Within transition-state theory on optB88-vdW//r2SCAN+rVV10, the reaction F* + HfCl4 → Cl* + HfFCl3 on Si₃N₄ (amorphous, 4.3 F and 4.3 NH per nm² of surface) (in-plane cell area 1.16 nm², pressure of the gas 10 Pa) (remark: r2SCAN+rVV10 missed its lab check on sticking probabilities; its edge-sharing tetrahedra may be unusually reactive; one patch of a glass that a learned potential made; the slab has a lower form) is found to have a log10 of the forward rate constant from the adsorbed state (s⁻¹) at 250 °C of 1.3.

The reaction CoCp(CO)2 → Co(C5H5)(CO)* + CO (CoCp(CO)2 = dicarbonyl(cyclopentadienyl)cobalt) on non-crystalline Al₂O₃ with 7.2 surface OH groups per square nanometer (in-plane cell area 1.11 nm², pressure of the gas 10 Pa) was studied in transition-state theory on rev-vdW-DF2//r2SCAN+rVV10 (remark: this method missed its lab check on sticking probabilities; includes a surface proton's move; one patch of a glass that a learned potential made; the slab has a lower form; with estimated vibrations), where its log10 of the forward rate constant from the adsorbed state (s⁻¹) at 250 °C equals -1.6.

The reaction Ru(chd)(CO)3 → Ru(chd)(CO)2* + CO* (Ru(chd)(CO)3 = tricarbonyl(1,3-cyclohexadiene)ruthenium) at a full inhibitor layer of butylphosphonic acid (bound by BuPO3H2 → PC4H10O3* + ½ H2; 5.6 per nm²), less one molecule per cell, on TiN(100) (clean surface) (in-plane cell area 1.78 nm², pressure of the gas 10 Pa) was studied in transition-state theory on optB88-vdW//r2SCAN+rVV10 (remark: not checked against measurements; from a constrained structure, not a true saddle; with estimated vibrations), where its log10 of the forward rate constant from the adsorbed state (s⁻¹) at 250 °C equals -32.3.

Within transition-state theory on optB88-vdW//r2SCAN+rVV10, the reaction O-[C4H12NSi]* + Hf(MeCp)2Me2 → O-Hf(MeCp)2Me* + [C4H12NSi]Me (Hf(MeCp)2Me2 = dimethylbis(methylcyclopentadienyl)hafnium) at a full inhibitor layer of bis(dimethylamino)dimethylsilane (bound by SiMe2(NMe2)2 + H* → SiC4H12N* + C2H7N; 2.1 per nm²) on amorphous SiO2 with 4.1 OH per nm² (1.45 nm² cell, gas at 10 Pa) (remark: not checked against measurements; a higher saddle may lie on the way; from a constrained structure, not a true saddle; one patch of a glass that a learned potential made; the slab has a lower form; with estimated vibrations) is found to have a log10 of the forward rate constant from the adsorbed state (s⁻¹) at 250 °C of -16.0.

Within transition-state theory on optB88-vdW//r2SCAN+rVV10, the reaction [C5H6O2]H* + Ti(NMe2)4 → [C5H6O2]Ti(NMe2)3* + HNMe2 (Ti(NMe2)4 = tetrakis(dimethylamido)titanium) at a full inhibitor layer of acetylacetone (enol) (bound by Hacac → C5H7O2* + ½ H2; 2.5 per nm²), less one molecule per cell, on clean ruthenium (0001) surface (in-plane cell area 1.57 nm², pressure of the gas 10 Pa) (remark: not checked against measurements; with estimated vibrations) is found to have a log10 of the forward rate constant from the adsorbed state (s⁻¹) at 250 °C of 10.4, a log10(k_rev/s⁻¹) at 250 °C of 9.0 and a log10 of the probability of reaction per gas-surface collision at 250 °C of -0.1.

The reaction Hf(NMe2)4 → HfC8H24N4(H)* (in which the surface's O-H bond parts, with what it took from the surface in brackets; Hf(NMe2)4 = tetrakis(dimethylamido)hafnium) at a full inhibitor layer of trichloro(propyl)silane (bound by Si(nPr)Cl3 + H* → SiC3H7Cl2* + HCl; 2.5 per nm²), less one molecule per cell, on non-crystalline HfO₂ with 6.7 surface OH groups per square nanometer (in-plane cell area 1.19 nm², pressure of the gas 10 Pa) was studied in transition-state theory on ωB97M-V//r2SCAN+rVV10 (remark: not checked against measurements; one patch of a glass that a learned potential made; with estimated vibrations), where its log10 of the forward rate constant from the adsorbed state (s⁻¹) at 250 °C equals 10.0.

The reaction SiMe3(NHSiMe3) → Si2C5H16N* + CH3* (SiMe3(NHSiMe3) = hexamethyldisilazane) on clean tungsten (110) surface (in-plane cell area 1.13 nm², pressure of the gas 10 Pa) was studied in transition-state theory on rev-vdW-DF2//r2SCAN+rVV10 (remark: this method missed its lab check on sticking probabilities; with estimated vibrations), where its log10 of the forward rate constant from the adsorbed state (s⁻¹) at 250 °C equals 7.7.

The reaction [C2H5O]* + Ru(tmm)(CO)3 → [C2H5O]Ru(tmm)(CO)2* + CO (Ru(tmm)(CO)3 = tricarbonyl(trimethylenemethane)ruthenium) at a full inhibitor layer of ethanol (bound by EtOH + OH* → C2H5O* + H2O; 4.7 per nm²), less one molecule per cell, on non-crystalline Ta₂O₅ with 4.7 surface OH groups per square nanometer (in-plane cell area 1.27 nm², pressure of the gas 10 Pa) was studied in transition-state theory on ωB97M-V//r2SCAN+rVV10 (remark: not checked against measurements; an unconfirmed saddle; one patch of a glass that a learned potential made; the slab has a lower form; with estimated vibrations), where its log10 of the forward rate constant from the adsorbed state (s⁻¹) at 250 °C equals -3.5.